Calculated properties

Task: estimate the HSE06 on r2SCAN+rVV10 geometries result for a 3-layer stack of GaSe in AbbA BccB AbbA stacking (sites lettered from the bottom, anions in capitals) (remark: not checked against measurements).
Answer: computed band gap 2.24 eV

Task: estimate the r2SCAN+rVV10 result for tetragonal (P42/nmc) ZrO2 with Mg on 3.12% of the cation sites and compensating vacancies on 1.56% of the O sites (clamped to the polar phase's (111) plane at -2% biaxial strain, in its own lowest orientation, one quasi-random Zr31MgO63 cell) (remark: not checked against measurements).
Answer: computed band gap (counting any defect levels) 4.53 eV

Task: estimate the HSE06 on r2SCAN+rVV10 geometries result for antipolar orthorhombic (Pbca) ZrO2 with Al on 6.25% of the cation sites and compensating vacancies on 1.56% of the O sites (clamped to the polar phase's (111) plane at 0% biaxial strain, in its own lowest orientation, one quasi-random Zr30Al2O63 cell) (remark: not checked against measurements).
Answer: computed band gap (counting any defect levels) 5.26 eV

Task: estimate the HSE06 on r2SCAN+rVV10 geometries result for P21/c-phase ZrO2 with 12.5% of cation sites La, 6.25% of cation sites Ge and 3.12% of O sites vacant to compensate charge (zero pressure, one Zr26La4Ge2O62 SQS) (remark: not checked against measurements).
Answer: computed band gap (counting any defect levels) 5.03 eV

Q: What does DFT (LDA) give for wurtzite AlN with silicon substituted on 6.25% of cation sites and a compensating cation-vacancy concentration of 2.08% of cation sites ((0001)-oriented film at -1% biaxial strain, single Al44Si3N48 special quasirandom structure) (remark: the same calculation in HSE06 missed its lab check)?
A: The computed band gap (counting any defect levels) is 2.91 eV.

Q: What does HSE06 on r2SCAN+rVV10 geometries give for vacancy-compensated Ca-doped Pca2₁ Hf0.5Zr0.5O2, Ca on 3.12% of cation sites and vacancies on 1.56% of O sites (zero stress, single Zr16Hf15CaO63 SQS, lowest-energy unconstrained switching path found, 32 f.u. reversed)?
A: The computed band gap (at the transition state) is 5.57 eV.

Q: What does HSE06 on r2SCAN+rVV10 geometries give for sphalerite-structure Al0.75Sc0.25N:B (2.08 at.% of cations) (zero pressure, one Al35Sc12BN48 SQS) (remark: this method missed its lab check)?
A: The computed band gap (counting any defect levels) is 3.97 eV.

Task: estimate the HSE06 on r2SCAN+rVV10 geometries result for orthorhombic antipolar ZrO2 (space group No. 61, Pbca) containing titanium on 6.25% of its cation sites (ε_xx = ε_yy = 0% referred to the polar phase's (001) plane, this phase's own lowest-energy orientation, one SQS realization, Zr30Ti2O64) (remark: not checked against measurements).
Answer: computed band gap (counting any defect levels) 4.66 eV

Task: estimate the DFT (LDA) result for silicon-doped ZrO2 in the polar Pca2_1 phase, Si on 6.25% of cation sites (ε_xx = ε_yy = -1% referred to the polar phase's (111) plane, this phase's own lowest-energy orientation, one SQS realization, Zr30Si2O64) (remark: not checked against measurements).
Answer: computed band gap (counting any defect levels) 3.89 eV

Task: estimate the HSE06 on r2SCAN+rVV10 geometries result for antipolar orthorhombic (Pbca) Hf0.5Zr0.5O2 with W on 6.25% of the cation sites and compensating vacancies on 3.12% of the cation sites (stress-free, one quasi-random Zr15Hf14W2O64 cell) (remark: not checked against measurements).
Answer: computed band gap (counting any defect levels) 3.71 eV

Q: What does HSE06 on r2SCAN+rVV10 geometries give for monoclinic (P21/c) Hf0.5Zr0.5O2 (clamped to the polar phase's (011) plane at -1% biaxial strain, in its own lowest orientation, one quasi-random Hf16Zr16O64 cell) (remark: not checked against measurements)?
A: The computed band gap is 5.63 eV.

Q: What does r2SCAN+rVV10 give for the (10-10) 180° domain wall in wurtzite AlN (zigzag IDB*, +2% biaxial strain in the c-plane) (remark: not checked against measurements; small changes of the gap are unreliable)?
A: The computed band gap (of a single domain, on the supercell's k-mesh) is 4.47 eV, the computed band gap (with the walls, on the supercell's k-mesh) is 4.36 eV, the valence band edge relative to a single domain's is 0.07 eV and the conduction band edge relative to a single domain's is -0.03 eV.